DFT results

Task: estimate the r2SCAN+rVV10 result for Li2GeF6 (P-31m).
Answer: calculated density 3.91 g/cm^3, energy relative to the most stable decomposition products 12 meV atom⁻¹ and cohesive energy of the solid 4.40 eV per atom

Q: What does our DFT code (PBEsol) give for In2O3: In2O3 with 1 Ga, 1 O and 1 H added, and 1 In removed, in charge state +1, structure a7b3e2?
A: The energy referenced to the starting point is -0.32 eV.

Task: estimate the r2SCAN+rVV10 result for the (211) face of antiperovskite La3PbC.
Answer: surface formation energy 1.07 J/m²

Q: What does DFT-r2SCAN give for Au2In4GaAl (Amm2, no. 38)?
A: The computed electronic band gap is 0.00 eV.

Task: estimate the r2SCAN+rVV10 result for TiNiAs (F-43m, no. 216).
Answer: cell volume per atom 14.7 Å3/atom

Task: estimate the DFT-r2SCAN result for Ca6GaBiO2 (Fm-3m, no. 225).
Answer: E_f -1.71 eV per atom

Task: estimate the DFT-PBE result for the (20-21) face of ZrMoP (P-62m, no. 189).
Answer: surface formation energy 2.22 J/m²

Task: estimate the DFT-r2SCAN result for Nd2O2Se (I4/mmm, no. 139).
Answer: E_f -3.27 eV per atom

Task: estimate the VASP (PBEsol) result for CdTe, doped with 10^20.7 cm⁻³ Cu, grown at 1000 °C with anion share 1.
Answer: log₁₀(p/cm⁻³) 20.46, log10 dopant solubility [cm^-3] 20.28 and chemical-potential supersaturation 0.140 eV

Q: What does DFT-PBEsol give for ⅓ Br + ⅓ F + ⅓ N on Ge(111) (remark: counted from the hydrogen-terminated face)?
A: The surface stress increment is 3.40 N/m.

Task: estimate the PET-MAD, on a structure that it relaxed and DFT didn't result for the (112) face of MgIrP (Pnma, no. 62).
Answer: hydrogen adatom adsorption energy Ead predicted by an ML potential on its own relaxed structure -0.48 eV, OH adsorption energy from relaxation with a machine-learned potential -1.28 eV and adsorption energy difference E_ads(H) − E_ads(OH) from MLIP relaxations 0.80 eV

Task: estimate the DFT-r2SCAN result for SnCO3 (R-3c, no. 167).
Answer: net magnetization 0.00 μB per atom